{"compound": "NaMnWBr6", "space_group": "P312", "method": "r2SCAN+U", "mean atomic volume [Å³ per atom]": 30.2}